{"compound": "otherwise H-covered Si(001)-(2×1) with SB steps (rebonded)", "system": "reaction Si3H8(g) → SiH(SiH3)2* + H* (dissociative adsorption) at the two atoms of the upper terrace's last dimer (bare Si and bare Si), periodic surface cell, 4.73 nm²", "method": "transition-state theory on HSE06-D3(BJ)//r2SCAN+rVV10 with a ωB97M-V cluster correction", "remark": "r2SCAN+rVV10 missed its lab check on barriers", "log₁₀ of the first-order rate constant for reaction from the adsorbed state, in s⁻¹, at 800 °C": 10.8, "log₁₀ of the first-order rate constant for reaction from the adsorbed state, in s⁻¹, at 1000 °C": 11.0}
{"compound": "monoclinic ZrO2(-111), hydroxylated (4.5 bridging OH per nm²)", "system": "reaction O-H* + HfCl4 → O-HfCl3* + HCl, 10 Pa gas pressure, 1.33 nm² cell", "method": "transition-state theory on rev-vdW-DF2//r2SCAN+rVV10", "remark": "this method missed its lab check on sticking probabilities; a higher saddle may lie on the way; an unconfirmed saddle; includes a rearrangement of the surface; the saddle covers only part of the step; the saddle may be that of another motion; with estimated vibrations", "Arrhenius activation energy of the surface reaction starting from the adsorbed state at 250 °C [eV]": 0.99, "log10(k/s⁻¹) from the adsorbed state at 250 °C": 3.6}
{"compound": "monoclinic HfO2", "space_group": "P21/c", "system": "Pd on Hf's site, in the growth that favours it most, with chemical potentials relative to the elements of -0.08 eV for Pd and -9.21 eV for Hf", "method": "r2SCAN with HSE06 band edges", "remark": "not checked against measurements", "ΔE_f(q = 0) with the Fermi energy at the VBM [eV]": 2.09, "ΔE_f(q = -1) with the Fermi energy at the VBM [eV]": 4.50, "ΔE_f(q = -2) with the Fermi energy at the VBM [eV]": 7.07, "ΔE_f(q = -3) with the Fermi energy at the VBM [eV]": 11.39, "formation energy ΔE_f with the Fermi level at the center of the bandgap [eV]": 1.39}
{"compound": "half-Heusler MgAuSn", "system": "(111) surface orientation, in-plane transport direction orthogonal to [10-1], no grain boundaries, purely diffuse surface scattering", "method": "r2SCAN + a Boltzmann size-effect model", "remark": "not checked against measurements; its bulk resistivity comes from a calculation that missed its lab check", "resistivity of a 5 nm wide square wire at 295 K [μΩ·cm]": 30.7, "resistivity of a 10 nm wide square wire at 295 K [μΩ·cm]": 18.9, "resistivity of a 20 nm wide square wire at 295 K [μΩ·cm]": 12.9}
{"compound": "gaseous NbS⁺", "system": "triplet, cation of: niobium monosulfide", "method": "ωB97X-D3(BJ)", "distance between the niobium and sulfur atoms [angstrom]": 2.069}
{"compound": "TiAl", "space_group": "P4/mmm", "system": "antisite disorder, long-range order parameter 0.00, where 1 is ordered and 0 random", "method": "LDA on PBEsol geometries", "g(E_F), electronic density of states per atom at the Fermi level [states/(eV atom)]": 0.94, "excess energy per atom over the defect-free crystal [eV per atom]": 0.170}
{"compound": "the gas-phase dissociative ionization e⁻ + AsH2(OH) → AsH(OH) + H⁺ + 2 e⁻", "method": "PBE0-D3(BJ)//ωB97X-D3(BJ)", "remark": "not checked against measurements", "thermochemical reaction threshold ΔE(0 K) [eV]": 16.46}
{"compound": "Nb-site V at the (11-20) 180° domain boundary in R3c LiNbO3", "system": "Y domain wall, defect in charge state 0 at fractional (0, 0, 0) of the non-polar rhombohedral parent cell, 82 Å² of wall area per defect", "method": "LDA on r2SCAN+rVV10 geometries", "remark": "not checked against measurements", "binding energy of the defect to the domain wall, positive for attraction [eV]": -0.014, "magnitude of the defect energy difference between the two domains [eV]": 0.004}
{"compound": "amorphous InGaZnO4 with 6.9 OH per nm²", "system": "MoO2Cl2 adsorbed on a full inhibitor layer of aniline (bound by aniline + OH* → C6H6N* + H2O; 4.3 per nm²), less one molecule per cell,, 1.16 nm² cell", "method": "r2SCAN+rVV10", "remark": "not checked against measurements; one patch of a glass that a learned potential made; the slab has a lower form", "molecular E_ads, negative for exothermic adsorption [eV]": -1.11}
{"compound": "gaseous Sn(NH2)3", "system": "name: triamidotin", "method": "ωB97X-D3(BJ)", "zero-point energy [eV]": 2.061}
{"compound": "F occupying the oxygen site in amorphous 1:3:2 In-Ga-Zn oxide", "system": "charge -1, as a fluoride ion, with two electrons trapped near it, with F bonded to Ga at 1.94 Å, Ga at 2.25 Å, In at 2.64 Å", "method": "r²SCAN", "remark": "a learned potential made the glass; in a larger cell the conduction band may take its electrons", "highest defect-mode frequency in the harmonic, fixed-host approximation [cm-1]": 370, "Bader charge of that F [e]": -0.81}
{"compound": "wurtzite GaN with Zn on 6.25% of the cation sites and W on 2.08% of the cation sites", "system": "stress-free, one quasi-random Ga44Zn3WN48 cell", "method": "r²SCAN", "remark": "not checked against measurements", "static k value perpendicular to the c-axis at fixed strain": 10.16, "static dielectric tensor component ε_33 at fixed strain": 11.64}